Relaxed structures from a DFT study of Ru(PF3) adsorbed on Ru/Si-terminated CsCl-type RuSi(110) precovered with 14.4 Si per nm²

They can include metastable forms and reference structures, such as a clean host or a free molecule. Learned potentials proposed many of the starting structures, and made any amorphous part.

A slab (F3PRu33Si46), relaxed in rev-vdW-DF2 with the first 32 atoms held:
83
Lattice="10.1525 0 0 -3.3842 9.5719 0 0 0 25" pbc="T T F"
Ru 0.846 1.196 6
Si 3.384 1.196 6
Ru 5.922 1.196 6
Si 8.46 1.196 6
Si 0 3.59 6
Ru 2.538 3.59 6
Si 5.076 3.59 6
Ru 7.614 3.59 6
Ru -0.846 5.982 6
Si 1.692 5.982 6
Ru 4.23 5.982 6
Si 6.768 5.982 6
Si -1.692 8.375 6
Ru 0.846 8.375 6
Si 3.384 8.375 6
Ru 5.922 8.375 6
Si 0 0 8.072
Ru 2.538 0 8.072
Si 5.076 0 8.072
Ru 7.614 0 8.072
Ru -0.846 2.393 8.072
Si 1.692 2.393 8.072
Ru 4.23 2.393 8.072
Si 6.768 2.393 8.072
Si -1.692 4.786 8.072
Ru 0.846 4.786 8.072
Si 3.384 4.786 8.072
Ru 5.922 4.786 8.072
Ru -2.538 7.179 8.072
Si 0 7.179 8.072
Ru 2.538 7.179 8.072
Si 5.076 7.179 8.072
Si 3.416 1.238 10.128
Ru 5.904 1.193 10.125
Si 8.434 1.159 10.15
Ru 2.524 3.616 10.145
Si 5.086 3.624 10.148
Ru 0.852 8.343 10.126
Si 3.37 8.336 10.116
Si -1.666 8.406 10.114
Ru 5.945 8.382 10.127
Ru 0.836 1.213 10.16
Si -0.017 3.547 10.173
Ru 7.575 3.591 10.152
Si 1.679 5.944 10.173
Ru -0.857 5.966 10.156
Ru 4.251 5.988 10.191
Si 6.798 6.022 10.153
Si -1.632 4.65 12.12
Si -0.002 7.183 12.134
Ru 4.12 9.393 12.14
Si 1.711 9.533 12.141
Si 0.01 0.02 12.22
Ru 2.631 0.113 12.179
Si 1.756 2.372 12.168
Si 6.71 2.35 12.186
Ru 4.286 2.528 12.194
Si 3.413 4.788 12.229
Si 5.172 7.19 12.211
Ru -2.44 7.364 12.219
Ru 9.111 2.223 12.251
Ru 0.75 4.617 12.265
Ru 6.063 4.962 12.328
Ru 2.415 7.054 12.288
Si 7.66 5.722 14.13
Si 3.966 0.826 14.245
Si 3.964 8.025 14.204
Si 6.312 0.458 14.393
Si 1.072 6.737 14.401
Si -0.729 8.421 14.389
Si -0.407 1.175 14.496
Si 7.677 2.389 14.511
Si 1.069 2.999 14.45
Si 3.525 3.106 14.526
Si 7.058 8.331 14.531
Si 5.765 4.015 14.635
Si -0.329 4.866 14.553
Si 3.232 5.696 14.578
Ru 5.575 6.428 14.945
P 5.598 6.528 17.118
F 6.965 6.367 17.903
F 5.095 7.838 17.854
F 4.754 5.495 17.974

A slab (F3PRu33Si46), relaxed in rev-vdW-DF2 with the first 32 atoms held:
83
Lattice="10.1525 0 0 -3.3842 9.5719 0 0 0 25" pbc="T T F"
Ru 0.846 1.196 6
Si 3.384 1.196 6
Ru 5.922 1.196 6
Si 8.46 1.196 6
Si 0 3.59 6
Ru 2.538 3.59 6
Si 5.076 3.59 6
Ru 7.614 3.59 6
Ru -0.846 5.982 6
Si 1.692 5.982 6
Ru 4.23 5.982 6
Si 6.768 5.982 6
Si -1.692 8.375 6
Ru 0.846 8.375 6
Si 3.384 8.375 6
Ru 5.922 8.375 6
Si 0 0 8.072
Ru 2.538 0 8.072
Si 5.076 0 8.072
Ru 7.614 0 8.072
Ru -0.846 2.393 8.072
Si 1.692 2.393 8.072
Ru 4.23 2.393 8.072
Si 6.768 2.393 8.072
Si -1.692 4.786 8.072
Ru 0.846 4.786 8.072
Si 3.384 4.786 8.072
Ru 5.922 4.786 8.072
Ru -2.538 7.179 8.072
Si 0 7.179 8.072
Ru 2.538 7.179 8.072
Si 5.076 7.179 8.072
Si 3.416 1.238 10.128
Ru 5.904 1.193 10.125
Si 8.434 1.159 10.15
Ru 2.524 3.616 10.144
Si 5.086 3.624 10.148
Ru 0.852 8.343 10.126
Si 3.37 8.336 10.116
Si -1.666 8.406 10.114
Ru 5.945 8.382 10.127
Ru 0.836 1.213 10.16
Si -0.017 3.547 10.173
Ru 7.575 3.591 10.152
Si 1.679 5.944 10.173
Ru -0.857 5.966 10.156
Ru 4.251 5.988 10.191
Si 6.798 6.022 10.153
Si -1.632 4.65 12.119
Si -0.002 7.183 12.134
Ru 4.12 9.393 12.14
Si 1.711 9.533 12.141
Si 0.01 0.02 12.22
Ru 2.631 0.114 12.179
Si 1.755 2.371 12.169
Si 6.71 2.351 12.185
Ru 4.286 2.529 12.194
Si 3.412 4.788 12.229
Si 5.172 7.19 12.21
Ru -2.44 7.364 12.219
Ru 9.111 2.223 12.251
Ru 0.75 4.617 12.264
Ru 6.063 4.962 12.327
Ru 2.415 7.053 12.288
Si 7.661 5.722 14.13
Si 3.967 0.828 14.245
Si 3.966 8.026 14.205
Si 6.312 0.458 14.394
Si 1.073 6.74 14.402
Si -0.728 8.423 14.39
Si -0.406 1.176 14.496
Si 7.677 2.388 14.511
Si 1.07 3 14.451
Si 3.525 3.108 14.525
Si 7.058 8.332 14.532
Si 5.767 4.015 14.635
Si -0.327 4.868 14.552
Si 3.232 5.697 14.577
Ru 5.576 6.428 14.945
P 5.596 6.524 17.118
F 6.96 6.357 17.906
F 5.095 7.834 17.857
F 4.746 5.492 17.97

A slab (F3PRu33Si46), relaxed in rev-vdW-DF2 with the first 32 atoms held:
83
Lattice="10.1525 0 0 -3.3842 9.5719 0 0 0 25" pbc="T T F"
Ru 0.846 1.196 6
Si 3.384 1.196 6
Ru 5.922 1.196 6
Si 8.46 1.196 6
Si 0 3.59 6
Ru 2.538 3.59 6
Si 5.076 3.59 6
Ru 7.614 3.59 6
Ru -0.846 5.982 6
Si 1.692 5.982 6
Ru 4.23 5.982 6
Si 6.768 5.982 6
Si -1.692 8.375 6
Ru 0.846 8.375 6
Si 3.384 8.375 6
Ru 5.922 8.375 6
Si 0 0 8.072
Ru 2.538 0 8.072
Si 5.076 0 8.072
Ru 7.614 0 8.072
Ru -0.846 2.393 8.072
Si 1.692 2.393 8.072
Ru 4.23 2.393 8.072
Si 6.768 2.393 8.072
Si -1.692 4.786 8.072
Ru 0.846 4.786 8.072
Si 3.384 4.786 8.072
Ru 5.922 4.786 8.072
Ru -2.538 7.179 8.072
Si 0 7.179 8.072
Ru 2.538 7.179 8.072
Si 5.076 7.179 8.072
Si 3.416 1.238 10.128
Ru 5.904 1.193 10.125
Si 8.434 1.159 10.15
Ru 2.524 3.616 10.144
Si 5.086 3.624 10.148
Ru 0.852 8.343 10.126
Si 3.37 8.336 10.116
Si -1.666 8.406 10.114
Ru 5.945 8.382 10.127
Ru 0.836 1.213 10.16
Si -0.017 3.547 10.173
Ru 7.575 3.591 10.152
Si 1.679 5.944 10.173
Ru -0.857 5.966 10.156
Ru 4.251 5.988 10.191
Si 6.798 6.022 10.153
Si -1.632 4.65 12.119
Si -0.002 7.183 12.134
Ru 4.12 9.393 12.14
Si 1.711 9.533 12.141
Si 0.01 0.02 12.22
Ru 2.631 0.114 12.179
Si 1.755 2.371 12.169
Si 6.709 2.352 12.185
Ru 4.286 2.529 12.194
Si 3.412 4.788 12.229
Si 5.172 7.19 12.21
Ru -2.44 7.364 12.219
Ru 9.111 2.223 12.251
Ru 0.75 4.617 12.264
Ru 6.063 4.962 12.327
Ru 2.415 7.054 12.288
Si 7.661 5.723 14.13
Si 3.966 0.828 14.245
Si 3.966 8.026 14.204
Si 6.312 0.458 14.393
Si 1.073 6.74 14.402
Si -0.728 8.423 14.39
Si -0.406 1.176 14.496
Si 7.677 2.388 14.511
Si 1.07 3 14.451
Si 3.525 3.108 14.526
Si 7.058 8.332 14.532
Si 5.767 4.015 14.635
Si -0.327 4.867 14.552
Si 3.232 5.697 14.578
Ru 5.576 6.428 14.945
P 5.597 6.524 17.118
F 6.966 6.389 17.903
F 5.068 7.822 17.857
F 4.774 5.472 17.971

A slab (F3PRu33Si46), relaxed in rev-vdW-DF2 with the first 32 atoms held:
83
Lattice="10.1525 0 0 -3.3842 9.5719 0 0 0 25" pbc="T T F"
Ru 0.846 1.196 6
Si 3.384 1.196 6
Ru 5.922 1.196 6
Si 8.46 1.196 6
Si 0 3.59 6
Ru 2.538 3.59 6
Si 5.076 3.59 6
Ru 7.614 3.59 6
Ru -0.846 5.982 6
Si 1.692 5.982 6
Ru 4.23 5.982 6
Si 6.768 5.982 6
Si -1.692 8.375 6
Ru 0.846 8.375 6
Si 3.384 8.375 6
Ru 5.922 8.375 6
Si 0 0 8.072
Ru 2.538 0 8.072
Si 5.076 0 8.072
Ru 7.614 0 8.072
Ru -0.846 2.393 8.072
Si 1.692 2.393 8.072
Ru 4.23 2.393 8.072
Si 6.768 2.393 8.072
Si -1.692 4.786 8.072
Ru 0.846 4.786 8.072
Si 3.384 4.786 8.072
Ru 5.922 4.786 8.072
Ru -2.538 7.179 8.072
Si 0 7.179 8.072
Ru 2.538 7.179 8.072
Si 5.076 7.179 8.072
Ru 0.848 1.192 10.135
Si 3.35 1.193 10.125
Ru 5.956 1.173 10.146
Si 0.016 3.596 10.138
Ru 2.538 3.611 10.133
Si 5.092 3.574 10.111
Ru 7.645 3.581 10.116
Ru -0.845 6 10.132
Si 6.777 5.983 10.127
Ru 0.803 8.404 10.145
Si 8.469 1.197 10.172
Si 1.715 6.004 10.185
Ru 4.232 5.978 10.17
Si -1.708 8.375 10.169
Si 3.399 8.376 10.185
Ru 5.887 8.38 10.159
Si 4.991 0.021 12.132
Ru 4.221 2.359 12.137
Si 6.728 9.511 12.15
Ru -0.779 2.419 12.196
Si 6.801 2.36 12.16
Si 1.748 2.517 12.181
Si -1.635 4.748 12.158
Si 3.535 4.737 12.193
Ru 5.984 4.715 12.157
Ru 0.811 4.864 12.2
Ru 7.577 7.145 12.194
Si 0.021 7.209 12.174
Ru 2.505 7.326 12.225
Ru 2.444 0.067 12.279
Si 5.069 7.075 12.337
Ru 7.652 0.057 12.352
Si 0.861 1.21 14.117
Si 5.585 3.308 14.218
Si 2.471 5.358 14.168
Si 7.262 5.104 14.323
Si 2.596 8.984 14.303
Si 3.724 0.309 14.431
Si -0.109 5.616 14.353
Si -0.974 7.894 14.401
Si 3.335 2.683 14.475
Si 8.853 3.224 14.527
Si 5.699 9.483 14.513
Si 7.199 1.449 14.566
Si 3.949 7.074 14.554
Si 6.879 7.41 14.572
Ru 1.062 3.532 14.833
P 1.123 3.331 16.994
F 1.018 1.901 17.671
F 2.393 3.832 17.796
F 0.029 4.052 17.883
